We ran PW6B95-D3(BJ)//ωB97X-D3(BJ) on the gas-phase reaction CoCp(CO)2 + SiCl(OSiH3)3 → CoCl(CO)2 + Si(OSiH3)3(cyclo[CHCHCHCHCH]) (second reactant: a molecular model of a chloride; surface modeled: silica) (remark: not checked against measurements) and found that its ΔH_rxn at 298 K is 104.8 kJ mol⁻¹.
We ran PBE0-D3(BJ) on the gas-phase reaction Zr(nBu)Cl3 → ZrHCl3 + C4H8 (C4H8: 1-butene) (remark: not checked against measurements) and found that its enthalpy of reaction at 298 K is 148.4 kJ mol⁻¹ and its molar reaction entropy Δ_rS_m at 298 K and 1 bar is 163 J/(mol K).
We ran rev-vdW-DF2//PBE0-D3(BJ) on the gas-phase reaction Hacac → CH3CCC(CH3)O + H2O (Hacac: acetylacetone (enol)) (remark: not checked against measurements) and found that its enthalpy of reaction at 298 K is 197.4 kJ mol⁻¹.
When gas-phase silyl group transfer between Ga(C2H5)3 and SiH4 producing Ga(C2H5)2(SiH3) and C2H6 is calculated with r²SCAN-D4//ωB97X-D3(BJ) (remark: not checked against measurements), the ΔH_rxn at 298 K is -37.6 kJ mol⁻¹.
We ran CCSD(T)//PBE0-D3(BJ) on the gas-phase reaction CH3CH2NHCH3 → CH3NH2 + C2H4 (remark: not checked against measurements) and found that its enthalpy of reaction at 298 K is 76.1 kJ mol⁻¹.
When the gas-phase reaction Rh(acac)3 + H2O → Rh(OH)(acac)2 + Hacac (acac: acetylacetonato) is calculated with ωB97M(2)//PBE0-D3(BJ) (remark: not checked against measurements), the enthalpy of reaction at 298 K is 175.1 kJ mol⁻¹.
When the gas-phase reaction Sr(dmap)2 + H2O → Sr(OH)(dmap) + Hdmap (dmap: 1-dimethylamino-2-propoxo) is calculated with PBE0-D3(BJ) (remark: not checked against measurements), the enthalpy of reaction at 298 K is 44.6 kJ mol⁻¹ and the molar reaction entropy Δ_rS_m at 298 K and 1 bar is 63 J/(mol K).
We ran RPBE//PBE0-D3(BJ) on the gas-phase reaction cyclo[C(CH2CH3)CH2CH2CH2CH2CH] → cyclo[C(CH2)CH2CH2CH2CH2CH] + CH3 and found that its enthalpy of reaction at 298 K is 268.4 kJ mol⁻¹.
We ran rev-vdW-DF2//PBE0-D3(BJ) on the gas-phase reaction CH3CH(CH3)NCHCH3 → CH3CHCH3 + CH3CHN (remark: not checked against measurements) and found that its enthalpy of reaction at 298 K is 306.3 kJ mol⁻¹.
When the gas-phase reaction Mo(NtBu)2(NMe2)2 + NH3 → Mo(NtBu)2(NH2)(NMe2) + HNMe2 is calculated with PBE0-D3(BJ) (remark: not checked against measurements), the enthalpy of reaction at 298 K is 15.9 kJ mol⁻¹ and the molar reaction entropy Δ_rS_m at 298 K and 1 bar is 30 J/(mol K).
We ran r²SCAN-D4//PBE0-D3(BJ) on the gas-phase reaction In(iPr-fmd)3 + HF → InF(iPr-fmd)2 + HiPr-fmd (iPr-fmd: N,N'-diisopropylformamidinato) (remark: not checked against measurements) and found that its enthalpy of reaction at 298 K is -0.9 kJ mol⁻¹.
When the gas-phase reaction VF4 + NH3 → VF3(NH2) + HF is calculated with ωB97M-V//PBE0-D3(BJ) (remark: not checked against measurements), the enthalpy of reaction at 298 K is 45.4 kJ mol⁻¹, the Gibbs free energy of reaction at 298 K and 1 bar is 44 kJ mol⁻¹, the Gibbs free energy of reaction at 500 K and 1 bar is 43 kJ mol⁻¹ and the Gibbs free energy of reaction at 700 K and 1 bar is 40 kJ mol⁻¹.
We ran r²SCAN-D4//PBE0-D3(BJ) on the gas-phase reaction SiCl4 + HF → SiFCl3 + HCl and found that its enthalpy of reaction at 298 K is -54.0 kJ mol⁻¹.
We ran PBE0-D3(BJ)//ωB97X-D3(BJ) on the gas-phase abstraction Cu(acac)2 + CH3 → Cu(CH3C(O)CHC(CH2)O)(acac) + CH4 (acac: acetylacetonate) (remark: the same calculation in ωB97M-V missed its lab check on transition metals' reaction enthalpies) and found that its ΔH_rxn at 298 K is -46.0 kJ mol⁻¹.
We ran CCSD(T)//PBE0-D3(BJ) on the gas-phase reaction S(NMe2)2 → SH(NMe2) + MeN=CH2 (remark: not checked against measurements) and found that its enthalpy of reaction at 298 K is 53.8 kJ mol⁻¹.
We ran ωB97M-V//PBE0-D3(BJ) on the gas-phase reaction InF3 + H2O → InF2(OH) + HF (remark: not checked against measurements) and found that its enthalpy of reaction at 298 K is 20.6 kJ mol⁻¹, its Gibbs free energy of reaction at 298 K and 1 bar is 19 kJ mol⁻¹, its Gibbs free energy of reaction at 500 K and 1 bar is 17 kJ mol⁻¹ and its Gibbs free energy of reaction at 700 K and 1 bar is 15 kJ mol⁻¹.
We ran ωB97M-V//PBE0-D3(BJ) in PySCF on the gas-phase reaction SiH3CH3 → CH4 + SiH2 (remark: not checked against measurements) and found that its enthalpy of reaction at 298 K is 219.6 kJ mol⁻¹.
We ran rev-vdW-DF2//PBE0-D3(BJ) on the gas-phase reaction CH3NC(CH3)NCH2 → CH3CNCH3 + CH2N (remark: not checked against measurements) and found that its enthalpy of reaction at 298 K is 304.4 kJ mol⁻¹.
We ran PW6B95-D3(BJ)//ωB97X-D3(BJ) on the addition channel of the gas-phase MoO2F2 + N2H4 reaction leading to MoO(NH2NH)(OH)F2 (remark: not checked against measurements) and found that its ΔH_rxn at 298 K is -56.6 kJ mol⁻¹.
When the gas-phase reaction CH3CH(OH)CH2NCH2 → CH3CHOH + CH2NCH2 is calculated with rev-vdW-DF2//PBE0-D3(BJ) (remark: not checked against measurements), the enthalpy of reaction at 298 K is 293.2 kJ mol⁻¹.
We ran ωB97M-V//PBE0-D3(BJ) on the gas-phase reaction W((CH3)3CN)2(N(CH3)2)2 → WH((CH3)3CN)2(N(CH3)2) + CH3NCH2 (remark: not checked against measurements) and found that its enthalpy of reaction at 298 K is 151.6 kJ mol⁻¹.
We ran r²SCAN+rVV10//PBE0-D3(BJ) on the gas-phase reaction AlH2(dmap) → AlH2(CH3NCH2CH(CH3)O) + CH3 (dmap: 1-dimethylamino-2-propoxide) (remark: not checked against measurements) and found that its enthalpy of reaction at 298 K is 282.4 kJ mol⁻¹.
When the gas-phase reaction WO2Cl2 + NH3 → WO2Cl(NH2) + HCl is calculated with r²SCAN-D4//PBE0-D3(BJ) (remark: not checked against measurements), the enthalpy of reaction at 298 K is 33.7 kJ mol⁻¹.
When the gas-phase protolysis Pt(MeCp)(CH3)3 + HI → Pt(CH3)3I + MeCpH (MeCpH: 1-methylcyclopentadiene) is calculated with ωB97M-V//ωB97X-D3(BJ) (remark: this method missed its lab check on transition metals' reaction enthalpies), the ΔH_rxn at 298 K is 20.5 kJ mol⁻¹, the reaction Gibbs free energy (T = 100 °C, p = 1 bar) is 4.2 kJ mol⁻¹, the reaction Gibbs free energy (T = 200 °C, p = 1 bar) is 0.0 kJ mol⁻¹, the reaction Gibbs free energy (T = 300 °C, p = 1 bar) is -4.0 kJ mol⁻¹ and the reaction Gibbs free energy (T = 400 °C, p = 1 bar) is -7.8 kJ mol⁻¹.
When the gas-phase reaction WBr4 + H2 → WHBr3 + HBr is calculated with CCSD(T)//PBE0-D3(BJ) (remark: not checked against measurements), the enthalpy of reaction at 298 K is 106.8 kJ mol⁻¹.
When the gas-phase ligand exchange SiH3N(CH3)2 + AlH(CH3)2 → SiH4 + Al(N(CH3)2)(CH3)2 is calculated with CCSD(T)//ωB97X-D3(BJ) (remark: not checked against measurements), the ΔH_rxn at 298 K is -55.1 kJ mol⁻¹.
We ran ωB97M(2)//PBE0-D3(BJ) on the gas-phase reaction CH3NCH2 → CH2N + CH3 and found that its enthalpy of reaction at 298 K is 309.4 kJ mol⁻¹.
We ran PBE0-D3(BJ)//ωB97X-D3(BJ) on the homogeneous gas-phase protolytic reaction between SiCl4 and HCOOH producing SiCl3OCHO and HCl and found that its ΔH_rxn at 298 K is 9.5 kJ mol⁻¹.
When the gas-phase addition WO2Cl2 + H2 → W(OH)2Cl2 is calculated with PBE0-D3(BJ)//ωB97X-D3(BJ) (remark: not checked against measurements; strong spin-orbit coupling is left out), the ΔH_rxn at 298 K is 93.6 kJ mol⁻¹.
We ran PW6B95-D3(BJ)//ωB97X-D3(BJ) on the gas-phase reaction Si(CH3)2(N(CH3)2)2 + SiH3OH → Si(CH3)2(OSiH3)(N(CH3)2) + HN(CH3)2 (second reactant: a molecular model of a lone silanol, in its smallest model; surface modeled: silica) (remark: not checked against measurements) and found that its ΔH_rxn at 298 K is -68.6 kJ mol⁻¹.
When the gas-phase ligand exchange TaCl5 + Al(C2H5)3 → Ta(C2H5)Cl4 + Al(C2H5)2Cl is calculated with CCSD(T)//ωB97X-D3(BJ) (remark: not checked against measurements), the ΔH_rxn at 298 K is -60.9 kJ mol⁻¹.
When the gas-phase reaction C2H6 → C2H5 + H is calculated with rev-vdW-DF2//PBE0-D3(BJ) (remark: not checked against measurements), the enthalpy of reaction at 298 K is 418.2 kJ mol⁻¹.